Simulation summary

formula, symmetry, functional, remark, energy of mixing from ZrPtNi4 and ZrPtPd4 in the F-43m structure [meV/atom]
rhombohedral PdNi₃PtZr, "R3m, No. 160", DFT-PBEsol, doubtful: the cell and its end members may not have kept one structure, 14.49